First-principles data

Ag3 Fr4 Na1 S4 [C2/m], under an applied pressure of 1 GPa / HSEsol / calculated smallest direct gap: 2.804 eV
Rb4NaLiB2P4 [Cm] / DD-RSH-CAM / calculated smallest direct gap: 3.164 eV / median energy of the optical transitions: 5.947 eV
RbTaO3 [Pm-3m], on the lattice of KTaO3 / r2SCAN+SOC / mean electron effective mass: 0.40 m_e
Au2 Nb2 V1 [I4/mmm] / HSE06 (remark: without LO-TO splitting) / highest zone-center phonon frequency: 290 cm-1
Cd1 Mg1 Se2 [P-4m2], at the lattice parameters of MgCdS₂ / MS0 / calculated smallest direct gap: 2.338 eV
Co1 Cu3 Ni4 [Cmmm] / EAM (force field) / bulk modulus: 159 GPa
Br3 Cl1 V1 [Pmn2₁], under an applied pressure of 1 GPa / rev-vdW-DF2 / net magnetic moment: 0.2 μB/atom
Cd7 Hg1 S6 Se2 [P3m1] / PET-OMat-S (machine-learned potential) / elastic constant C44: 14.56 GPa / Poisson's ratio (Hill average): 0.350 / longitudinal speed of sound in a polycrystal: 3.765 km/s / transverse speed of sound in a polycrystal: 1.807 km/s / elastic Debye temperature: 201.2 K
F8 Ni1 Sn2 Sr1 [P2/m], at the lattice parameters of SrCo₂NiF₈ / PBEsol+DMFT / largest lasting moment of a d shell in the paramagnet: 1.914 μB / largest instantaneous moment of a d shell: 1.937 μB
Au1 Cs2 P1 [Cmcm] / r2SCAN / volume: 35 Å³/atom
Zr2VAl3 [R-3m], spins alternating (0001) planes / r2SCAN+SOC (remark: doubtful: it includes the strain energy of another functional's geometry) / energy relative to the ferromagnetic start: -340.8 meV per V atom
Co1 In1 Mn2 N1 [P4/mmm], (001) plane strained biaxially by +2% / WC / density of states within about 0.2 eV of the Fermi level: 1.005 states/eV per atom / spin polarisation near the Fermi level: -10.65 % / largest spin moment on one atom: 1.602 μB